According to HSE06 on r²SCAN geometries, an O atom (bonded to 2 In, 1 Ga and 1 Zn; 2.72 Å from the defect) at an O vacancy (charge 0; the missing O was bonded to 3 In and 1 Zn; nearest metals In at 1.9 Å, Zn at 1.9 Å, In at 2.1 Å, In at 3.2 Å and Zn at 3.5 Å) in amorphous phase of In-Ga-Zn-O with 3:2:1 cation stoichiometry (remark: such values missed their lab check; a learned potential made the glass; it may ionize in a larger cell) has a C_Q(¹⁷O) of 3.95 MHz. According to ωB97M(2) with measured sublimation enthalpies, the reaction 2 MoO2F2(g) + 3/2 CH3CH2I(g) → Mo(s) + MoOF4(g) + 3 CO(g) + 3 H2(g) + 3/2 HI(g) (remark: the same calculation in ωB97M-V missed its lab check) has a ΔH$_r$ at 298 K of 3.91 eV. According to PW6B95-D3(BJ)//ωB97X-D3(BJ), the gas-phase abstraction Ti(CH3CH(CH3)O)4 + OH → Ti(CH3CH(CH3)O)3(CH3C(CH3)O) + H2O (remark: the same calculation in ωB97M-V missed its lab check on transition metals' reaction enthalpies) has a 298 K reaction enthalpy of -120.0 kJ/mol. At the r²SCAN+rVV10 level, α-In$_2$Se$_3$-type monolayer AlGaTe$_3$ (Te-Al-Te-Ga-Te, bottom to top) (reversed form, fourfold metal above, in the cell of the polar form with fourfold metal below) (remark: not checked against measurements; the polar form is unstable) shows a VBM energy at 0.30 of the Γ→M path referenced to the vacuum level above of -4.567 eV and an energy of the conduction band bottom at M with the top-side vacuum level set to zero of -3.625 eV. At the HSE06 at r²SCAN's lattice level, N at the O position complexed with Hf at the Y position in cubic yttrium(III) oxide (Ia$\bar{3}$, cubic) (charge 0, C1 symmetry, local vibrational mode: the only one) (remark: its lab check passed, but had no case like this) shows a harmonic vibrational wavenumber of 709 cm-1. At the HISS level, Pt on Ga's site in zinc-blende GaP (F-43m) (net spin 0 μB at charge -1 and 1 μB at charge -2) (remark: the spin is unsure; a lower electronic state was found; such values missed their lab check) shows an E(q = -1, R$_{eq}$ of q = -2) − E(q = -1, R$_{eq}$ of q = -1) of 0.35 eV, a Huang-Rhys parameter for charge state -1, from the relaxed geometry of charge state -2 of 23, an effective phonon frequency ħΩ for charge state -1 in the -1/-2 configuration coordinate diagram of 14 meV, an E(q = -2, R$_{eq}$ of q = -1) − E(q = -2, R$_{eq}$ of q = -2) of 0.24 eV, a Huang-Rhys parameter for charge state -2, from the relaxed geometry of charge state -1 of 19 and an effective phonon frequency ħΩ for charge state -2 in the -1/-2 configuration coordinate diagram of 12 meV. At the TASK on r²SCAN geometries level, Al-site-doped AlSb (F-43m) with 2.7×10²⁰ Sn atoms per cm³ (1.56% of that sublattice) (ordered neutral dopants, r2SCAN+rVV10 lattice parameters of the pristine host, spin-orbit coupling neglected) (remark: not checked against measurements) shows a calculated undoped host band gap of 2.083 eV. At the DFT-PBEsol level, a 6-atom Zn cluster on Al(111) (unreacted with the surface) (remark: the same calculation in r2SCAN+rVV10 missed its lab check; a larger cell may hold a lower, longer shape) shows an E(heaped or upright) − E(flat-lying) of 0.18 eV. According to HISS, a regular C-O bond near the interface of SiO2 on 4H-SiC(1-100) (0.4 Å into the amorphous SiO2 from interface 1, total charge 0, reaction: C-O + H2O → C-OH + H-O) (remark: one path at one site in one model; may include a change elsewhere in the stack; the reactants have a lower arrangement; the products have a lower arrangement; not checked against measurements) has a reaction energy, ΔE of 0.61 eV. At the DFT-PBEsol level, adsorbed I* on the (0001) facet of ruthenium metal (Ru) (P6$_3$/mmc, hexagonal) (close-packed A step (square-faceted riser), non-reconstructed (01$\bar{1}$9) vicinal with terraces of mean width 10.5 Å bounded alternately by A and B steps, I midway between steps at an hcp hollow site with 3 terrace Ru neighbors, line density 1 I per 8.1 Å of step) (remark: converged only to about 0.04 eV) shows a work function change relative to the clean surface of -0.18 eV. According to r²SCAN ΔSCF on r²SCAN+rVV10 geometries, an O atom (in OH; bonded to H, and to Hf of the surface; accepting an H bond from O) of reacted H2O (split into OH (on Hf) and H (on O)) on bare amorphous HfO$_2$ substrate (surface coverage 0.84 nm⁻²) (remark: not checked against measurements; one small patch, and a learned potential made the glass; other products may be lower) has an O 1s XPS peak shift in binding energy, referenced to O with 2 bonded H neighbours in H$_2$O vapour of -3.14 eV, an O 1s CLS in the initial-state approximation, relative to O bonded to 2 H in an isolated H$_2$O molecule of -0.03 eV and a final-state term of ΔBE(O 1s) vs. gas-phase H$_2$O (reference O bonded to 2 H) of -3.11 eV. At the HSE06 on r²SCAN geometries level, an In atom (bonded to 5 O; to 6 O without the defect; 2.56 Å from the defect) at an O vacancy holding one H (charge -1; as H on metal; the missing O was bonded to 2 In and 1 Zn; nearest metals In at 1.7 Å, Zn at 1.8 Å, In at 2.6 Å, Zn at 2.8 Å and In at 3.0 Å) in a-In-Zn-O (cation ratio In:Zn = 1:5) (remark: such values missed their lab check, which had only other elements; a learned potential made the glass; it may ionize in a larger cell; metals trap two of the electrons, and in HSE06 such forms are almost never as stable as charge +1) shows a ¹¹⁵In nuclear quadrupole coupling constant (C_Q) of 263 MHz. At the hybrid DFT (HSE06) level, an O vacancy with 2 N in place of 2 O beside it near the interface of amorphous SiO2 on amorphous InGaZnO4 (0.7 Å into the amorphous InGaZnO4 from interface 2) (remark: one site in one model; its depth differs with its charge; this method missed its lab check) shows a Fermi-contact term A$_{iso}$ for In-115, atom of highest spin density, q = -1 of 7540.9 MHz. At the hybrid DFT (HSE06) level, a native Ga interstitial complexed with B at the Ga position in wurtzite gallium(III) nitride (P6$_3$mc, hexagonal) (Q = 0, S = 1/2, point group ~Cs) shows a total boron spin population of 0.21 electrons, a total gallium spin population of 0.27 electrons and a total nitrogen spin population of 0.52 electrons. According to DFT-PBEsol, Au at the Σ17 (410)[001] symmetric tilt grain boundary in fcc Cu (one solute atom per 0.79 nm²) (remark: only its sign in r2SCAN was checked against measurements) has a ΔW$_{sep}$ per solute atom (Rice-Wang), solute at the most stable site of either fracture surface, negative for embrittlement of 0.17 eV. According to rev-vdW-DF2//r²SCAN+rVV10, a rearranged form of bare β-Si3N4(0001), after adsorbing 2.7 HF per nm² (1.50 nm² cell) (remark: a rebuilt layer, which a real surface needn't reach) has a shift of the vacuum level from the unmodified surface, relative to the potential deep in the slab of -0.45 eV. According to ωB97M-V/SMD//B3LYP-D4, the second TS in the oxidation of the Ge-Si linkage of the GeH(OH)$_2$-SiH$_3$ SiGe cluster by H$_2$O$_2$ in aqueous solution (3 further explicit waters, etchant at 1 mol/L, multistep oxidation; at this point: Ge-Si breaks) has a Wiberg bond index of the Ge–Si bond to the leaving group of 0.38, a charge of the central Ge in Knizia's intrinsic atomic orbital scheme of 0.69 e and a leaving-silicon IAO charge of 0.84 e. At the r²SCAN+rVV10 level, SiMe3Cl adsorbed on α-cristobalite SiO2(101) with 4.9 Si-H per nm² (coverage 0.61 per nm², intact) shows an energy cost of deforming the surface to its adsorbed geometry of 0.01 eV, an adsorbate preparation energy of 0.00 eV, an adsorbate-surface interaction energy E$_{int}$ at the adsorbed geometry of -0.35 eV and a dispersion component of the adsorption energy from the nonlocal correlation functional of -0.24 eV. At the binary-encounter-Bethe (BEB) theory on G0W0 levels//ωB97X-D3(BJ) level, gaseous InH2(NH2) (name: amidodihydridoindium) (remark: this method missed its lab check) shows a total electron-impact ionization cross section at the peak of 8.22 Å². At the harmonic transition-state theory on optB88-vdW//rev-vdW-DF2 level, the reaction TiCp2* + H* → Ti(Cp)* + CpH* on Si-terminated TiSi(210) (axes b < c < a) (remark: the same calculation in rev-vdW-DF2 missed its lab check on barriers; the surface itself rearranges; the path may rise further; a lower minimum lies just before the saddle; only an estimate, as no saddle converged) shows a common logarithm of the rate constant of the forward reaction in s⁻¹ per site, at 200 °C and unit coverages of -3.2, a common logarithm of the rate constant of the forward reaction in s⁻¹ per site, at 300 °C and unit coverages of -0.4 and a common logarithm of the rate constant of the forward reaction in s⁻¹ per site, at 400 °C and unit coverages of 1.6. According to PBEsol on r²SCAN geometries, an extra tin atom in H-free silicon oxycarbide glass containing 9% C (q = +1 e, Fermi level in mid-gap, arithmetic mean over the global-minimum sites of the cells) (remark: not checked against measurements; the glass is a bond-switching model; the glass settled further in some cells) has a solution energy relative to bulk Sn of 2.32 eV and an insertion energy relative to an isolated Sn atom of -1.24 eV. According to DD-RSH-CAM, B at the As position in luzonite Ga$_{0.75}$Al$_{0.25}$As (P$\bar{4}$3m, cubic) (alloy with an ordered atomic arrangement) (remark: may be too deep) has a transition level ε(2−/1−) measured from the VBM of 0.54 eV and a transition level ε(2−/1−) measured down from the CBM of 1.36 eV. According to r²SCAN+rVV10 with HSE06 band edges, Er at the Al position in ordered Ga$_{0.5}$Al$_{0.5}$Sb (P$\bar{4}$m2, tetragonal) (alloy with an ordered atomic arrangement) has an only thermodynamically stable charge state of 0.00 e. According to DFT (r2SCAN), an O atom (bonded to 3 Ga; 3.45 Å from the defect) at an O vacancy (charge 0; the missing O was bonded to 3 Ga; nearest metals Ga at 1.5 Å, Ga at 1.6 Å, Ga at 2.3 Å, Ga at 3.4 Å and Ga at 3.4 Å) in a-Ga-Zn-O (cation ratio Ga:Zn = 5:1) (remark: not checked against measurements; a learned potential made the glass; with the core hole its sign may differ) has an O 1s binding energy shift in the initial-state approximation, relative to the O mean in the pristine film of -0.60 eV and an initial-state chemical shift of the O 1s XPS binding energy from the same atom's defect-free value of -0.02 eV.